Calculated properties

orthorhombic Nb1 Si2 Ti1 (Immm); GGA-PBEsol; VRH Poisson's ratio 0.309; longitudinal sound velocity v_l (polycrystalline) 6.763 km/s; v_t (polycrystal) 3.558 km/s; elastic Debye temperature θ_D 481.9 K
hexagonal Cs1 Nd1 S2 (P6₃/mmc); HSE; total magnetic moment per atom 0.8 μB/atom
tetragonal Ag2 K1 Rb1 Se2 (P4mm); r2SCAN+rVV10; heat of formation -0.8 eV atom⁻¹
rhombohedral Ca1 O6 Sc2 Sn1 (R3); GGA-PBEsol; elastic Debye temperature θ_D 561.9 K
cubic Ba1 Cr1 O6 Sr1 Ta1 (F4̄3m), under an applied pressure of 8 GPa; HSE (remark: not the ground state); length of lattice vector a 7.856 Å; mass density 7.588 g/cm^3; average distance from each atom to its closest neighbor 2.127 Å; minimum distance from O to its nearest neighbors 1.964 Å; d_max from O to its first coordination shell 1.964 Å; ΔV/V -3.976 %
monoclinic C2 Fe1 N2 Se2 (C2/m); r²SCAN (remark: not the ground state); total magnetic moment per atom 0.6 μB/atom
trigonal Ga2 In2 N1 Sb3 (P3m1), shear strain of +3.6% between the [112̄0] and [0001] directions; LDA; N(E) within ~0.2 eV of E_F 0.189 states/eV per atom; strain energy 2.354 meV atom⁻¹; τ 0.814 GPa
cubic Ir1 Sn1 Ta1 (F4̄3m); r²SCAN; electron band mass 0.29 m0